First-principles data

We ran HSE06-D3(BJ)//r2SCAN+rVV10 with a CCSD(T) cluster correction on the etch step (*Si)3SiF + H2O(g) → (*Si)3Si(OH) + HF(g) (H2O replacing F) on Si(111), with one F on each top Si atom (1.15 nm² cell) (remark: r2SCAN+rVV10 missed its lab check on barriers) and found that its E$_{a}$ (from the adsorbed state) is 1.11 eV, its energy of the transition state with respect to the infinitely separated reactants is 0.93 eV, its reverse barrier height measured from the adsorbed product state is 0.82 eV and its overall activation barrier including desorption (largest uphill energy difference from any state to a later one) is 1.11 eV.

We ran r2SCAN ΔSCF on r2SCAN+rVV10 geometries on a Zr atom (bonded to 4 O) of gaseous tetrakis(tert-butoxo)zirconium (Zr(OtBu)4) (free molecule) (remark: its lab check passed, but lacked some of these elements; less sure for a transition metal in a compound) and found that its Zr 3d5/2 CLS relative to Zr coordinated to 4 Cl in an isolated ZrCl$_{4}$ molecule is -2.91 eV, its initial-state component of the Zr 3d5/2 binding energy shift with respect to Zr coordinated by 4 Cl atoms in gaseous ZrCl$_{4}$ is -2.92 eV and its final-state effect on the Zr 3d5/2 core-electron binding energy shift from Zr bonded to 4 Cl in gaseous ZrCl$_{4}$ is 0.01 eV.

We ran B2GP-PLYP-D3(BJ)//ωB97X-D3(BJ) on the gas-phase dissociative ionization e⁻ + Ni(CO)3(py) → Ni(CO)3⁺ + pyridine + 2 e⁻ (py: pyridine) (remark: not checked against measurements; the double hybrid and the other functionals disagree) and found that its thermochemical threshold E$_{th}$(0 K) is 10.83 eV.

We ran r²SCAN on a Ga atom (bonded to 4 O; 2.90 Å from the defect) at interstitial H (charge +1; as a hydroxyl; nearest metals Ga at 2.4 Å, Ga at 2.4 Å, Ga at 2.9 Å, Ga at 3.1 Å and Ga at 3.7 Å) in amorphous gallium zinc oxide with an atomic Ga:Zn ratio of 1:1 (remark: such values missed their lab check; a learned potential made the glass) and found that its nuclear quadrupole coupling constant C_Q of ⁷¹Ga is -17.0 MHz and its η (EFG) is 0.74.

When ethanethiol on the bare GaN(10$\bar{1}$0) surface (coverage 1.01 × 10¹⁴ cm⁻², molecular state) is calculated with rev-vdW-DF2//r2SCAN+rVV10 (remark: not checked against measurements; at best metastable, as a reacted form is lower in r2SCAN+rVV10), the E$_{ad}$ (negative values indicate attraction to the surface) is -1.17 eV.

We ran CCSD(T)//ωB97X-D3(BJ) on gas-phase dissociative attachment (e + SiF$_{3}$(OSiH$_{3}$) → SiH$_{3}$O⁻ + SiF$_{3}$) (remark: not checked against measurements) and found that its thermochemical threshold E$_{th}$(0 K) is 3.03 eV.

When a Zr$_{Mo}$ center in Mo (space group Im$\bar{3}$m, No. 229) is calculated with r²SCAN (remark: the same calculation in PBEsol missed its lab check), the V$_{rel}$ is 4.8 Å³, the biaxial strain coefficient of the formation energy, (110) plane, tensile strain positive is -91 meV/% and the ∂E$_{form}$/∂ε for [100] uniaxial loading with free lateral relaxation, tensile strain positive is -41 meV/%.

When gaseous YH2(OH)⁺ (doublet, rearranged, cation of: dihydrido(hydroxo)yttrium) is calculated with ωB97X-D3(BJ), the Hirshfeld charge on Y is 1.03 e and the Hirshfeld atomic spin population of yttrium is 0.97.

When an isolated pair of neutral C and Ne atoms (lowest electronic state found, relative to the separate atoms) is calculated with scalar-relativistic ωB97M-V (remark: not checked against measurements), the pair potential V(r) at r = 1.3 Å is 3.478 eV, the pair potential V(r) at r = 1.4 Å is 2.434 eV, the pair potential V(r) at r = 1.5 Å is 1.701 eV, the pair potential V(r) at r = 1.6 Å is 1.181 eV, the pair potential V(r) at r = 1.8 Å is 0.548 eV and the pair potential V(r) at r = 2 Å is 0.237 eV.

We ran rev-vdW-DF2 with spin-orbit coupling on a parallel bilayer of CdI2-type CaCl2 on InSe in AbbA CaB stacking (site order bottom to top, uppercase = anion, coherently strained layers) (remark: not checked against measurements) and found that its VBM energy at 0.19 of the way from Γ to K, with the vacuum level above the slab set to zero is -6.043 eV, its layer 1 contribution to the VBM (layers counted from the bottom) is 96 %, its layer 2 contribution to the VBM (layers counted from the bottom) is 4 %, its conduction band minimum at Γ relative to the top vacuum level is -4.611 eV, its contribution of layer 1 from the bottom to the conduction band minimum is 97 % and its contribution of layer 2 from the bottom to the conduction band minimum is 3 %.

We ran GGA-PBEsol on randomly placed interstitial C atoms in Ti (space group P63/mmc) (12.0 per 100 lattice sites) and found that its RMS atomic displacement from lattice sites is 0.06 Å, its largest principal strain against the perfect crystal at equal volume (in any cell, uncertain by up to 2 points) is 0.8 % and its average CN (interstitial–Ti) is 6.

When a Ga atom (bonded to 4 O; 3.65 Å from the defect) at interstitial H (charge +1; as a hydroxyl; nearest metals Ga at 2.4 Å, Zn at 2.5 Å, Zn at 2.6 Å, In at 2.9 Å and Zn at 2.9 Å) in amorphous InGaZnO4 (cooled at 270 K/ps) is calculated with LAK on r2SCAN geometries (remark: such values missed their lab check; a learned potential made the glass; includes a lasting rearrangement of the glass), the nuclear quadrupole coupling constant C_Q of ⁷¹Ga is 22.3 MHz.

We ran RPBE on rescaled PBEsol geometries on the (3 3 $\bar{1}$)-oriented surface of AlNi (space group Pm$\bar{3}$m, No. 221) (vicinal of (110), no reconstruction, lowest-energy step termination at mid-range μ in PBEsol, lowest CN = 7 (Al), Al step excess of +0.5 atoms per period over bulk and terrace contributions) (remark: not checked against measurements) and found that its work function is 4.45 eV.

When a Ta$_{Hf}$ center in HfO$_{2}$ (space group P4$_{2}$/nmc, No. 137) is calculated with HSE (remark: this charge state isn't settled), the closest tantalum–oxygen distance, charge state -3 is 2.09 Å and the off-center displacement of Ta (charge state -3) is 0.50 Å.

We ran ωB97M-V//ωB97X-D3(BJ) on an intermediate of the gas-phase ligand exchange Ru(Me-amd)2(CO)2 + Al(CH3)3 → Ru(Me-amd)(CH3)(CO)2 + Al(Me-amd)(CH3)2 (singlet, with both the old and the new bonds; Me-amd: N,N'-dimethylacetamidinate) (remark: not checked against measurements) and found that its relative enthalpy ΔH at 298 K (isolated reactants taken as zero) is -90.3 kJ/mol.

We ran RPBE//r2SCAN+rVV10 on the etch step *IrF3 + *F → IrF4(g) (the Ir is an adatom, and takes F from the terrace) on Ir(111) with 1.0 F per nm² on its terrace (1.02 nm² cell) (remark: not checked against measurements; a higher saddle may lie on the way; the open-shell product is less sure) and found that its maximum energy climb along the path through desorption, from any state to a later one is 1.57 eV.

When the bond scission of adsorbed CH2CHC(O)CHCHC that gives CH2CHC(O)CHCC* and H* on rhodium (211) is calculated with rev-vdW-DF2, the transition-state C–H bond length for the bond being broken is 1.68 Å, the magnitude of the imaginary frequency at the transition state in the rigid-slab approximation is 842 cm-1, the q$_{ads}$(TS), net Bader charge is -0.80 e and the E$_{ZPE}$(TS) − E$_{ZPE}$(IS) is -0.15 eV.

We ran TASK on nitrogen vacancy near the interface of (0001)-oriented GaN with Al$_{2}$O$_{3}$ (3.5 Å deep in GaN from interface 2, the N-polar (000$\bar{1}$) face of GaN in contact with Al$_{2}$O$_{3}$, 4-fold Ga coordinated) (remark: one site in one model; a metastable level in HSE06; not converged with the cell's size; the same calculation in HSE06 missed its lab check) and found that its trap energy E$_{T}$ − E$_{V}$ for the +3/+2 transition, with respect to the GaN valence band is 0.24 eV.

When a Zn atom (bonded to 3 O; to 4 O without the defect; 2.31 Å from the defect) at an O vacancy holding one H (charge -1; as H on metal; the missing O was bonded to 1 In, 1 Ga and 2 Zn; nearest metals Zn at 2.0 Å, In at 2.1 Å, Zn at 2.3 Å, Ga at 2.4 Å and Zn at 2.9 Å) in amorphous In-Ga-Zn oxide (In:Ga:Zn = 5:1:6) is calculated with HSE06 on r2SCAN geometries (remark: such values missed their lab check; a learned potential made the glass; it may ionize in a larger cell; metals trap two of the electrons, and in HSE06 such forms are almost never as stable as charge +1), the C_Q(⁶⁷Zn) is 54.5 MHz.

We ran ωB97M-V//ωB97X-D3(BJ) on gaseous TiCl(NMe2)2 (name: chlorobis(dimethylamido)titanium) (remark: not checked against measurements; spin-contaminated) and found that its vertical electron affinity is 0.16 eV.

When the reaction O-[C5H13O2Si]* + HfCl4 → O-HfCl3* + [C5H13O2Si]Cl at a full inhibitor layer of trimethoxy(propyl)silane (bound by Si(nPr)(OMe)3 + H* → SiC5H13O2* + CH4O; 2.8 per nm²), less one molecule per cell, on amorphous SiO$_{2}$ surface bearing 4.1 OH groups per nm² (1.45 nm² supercell) is calculated with optB88-vdW//r2SCAN+rVV10 (remark: not checked against measurements; one patch of a glass that a learned potential made; the slab has a lower form), the ΔE$_{rxn}$ (separated reactants → adsorbed products) is -0.48 eV.

We ran HSE06 on r2SCAN+rVV10 geometries on 12.5% Ce-substituted polar orthorhombic ZrO$_{2}$ (Pca21) with layer-by-layer dopant filling of adjacent cation planes normal to b (Zr$_{28}$Ce$_{4}$O$_{64}$ cell relaxed to zero stress, spatially uniform P reversal passing through the tetragonal configuration) and found that its calculated E$_{g}$ (at the transition state) is 4.02 eV.

We ran HSE on Y on Al's site next to a vacancy of Al in wurtzite AlN (space group P63mc) (net spin 2 μB at charge +1 and 3 μB at charge 0, in a metastable form at charge 0) (remark: the same atoms are lower as another defect; a lower electronic state was found; such values missed their lab check) and found that its Franck–Condon relaxation energy in charge state +1 after a vertical transition from charge state 0 is 1.21 eV, its S$_{HR}$ in charge state +1, from the geometry of charge state 0 is 26, its effective vibrational quantum ħΩ at charge +1 along the generalized coordinate Q between charge states +1 and 0 is 42 meV, its Franck–Condon relaxation energy in charge state 0 after a vertical transition from charge state +1 is 1.17 eV, its S$_{HR}$ in charge state 0, from the geometry of charge state +1 is 24 and its effective vibrational quantum ħΩ at charge 0 along the generalized coordinate Q between charge states +1 and 0 is 44 meV.

When an S atom (in CH3S; bonded to C, and to 2 Cu of the surface; one of 2 alike) of reacted Me2S2 (split into 2 × CH3S (on Cu)) on clean Cu(111) (coverage = 1.14/nm2) is calculated with RPBE ΔSCF on r2SCAN+rVV10 geometries (remark: not checked against measurements; other products may be lower), the core-level S 2p3/2 binding-energy shift (relative to S bonded to C and S in gaseous Me2S2, after adding the adsorbate-free surface's work function) is -2.76 eV.